Computed values

Task: estimate the rev-vdW-DF2 result for Al<sub>3</sub>Cu [Pm-3m].
Answer: computed band gap 0.00 eV

Q: What does GGA-PBEsol give for CMoNTa [P4/mmm]?
A: The DOS near E<sub>F</sub> (about ±0.2 eV) is 0.609 states/eV per atom and the average electron speed at the Fermi level is 5.600 10⁵ m/s.

Task: estimate the PET-OMAD-S (machine-learned potential) result for zincblende BeSe (pressure: 12 GPa).
Answer: isotropic aggregate V<sub>P</sub> 6.413 km/s, v<sub>t</sub> (polycrystal) 3.461 km/s and Debye temperature (elastic) 467.0 K

Task: estimate the PET-OMat-S (machine-learned potential) result for AlPtTi<sub>2</sub> [I4/mmm] (remark: doubtful: the cell is unstable against strain in DFT).
Answer: second-order elastic constant C<sub>11</sub> 136.7 GPa, second-order elastic constant C<sub>12</sub> 152.1 GPa, second-order elastic constant C<sub>13</sub> 115.5 GPa, second-order elastic constant C<sub>33</sub> 202.5 GPa and second-order elastic constant C<sub>44</sub> 84.64 GPa

Task: estimate the TPSS result for AlRu<sub>2</sub>Ti [P4/mmm].
Answer: DOS near E<sub>F</sub> (about ±0.2 eV) 0.610 states/eV per atom and average electron speed at the Fermi level 3.892 10⁵ m/s

Q: What does PBEsol+D3(BJ) give for zincblende AlP [F-43m] (+2.4% biaxial strain parallel to (001))?
A: The mean atomic volume is 20.5 A^3/atom.

Q: What does r2SCAN meta-GGA give for AlB2-type YB2 [P6/mmm] (at 4 GPa)?
A: The DOS near E<sub>F</sub> (about ±0.2 eV) is 0.282 states/eV per atom and the average electron speed at the Fermi level is 6.556 10⁵ m/s.

Task: estimate the GGA-PBEsol result for AlGa<sub>2</sub>N<sub>2</sub>P [I-4m2].
Answer: K<sub>0</sub> 143 GPa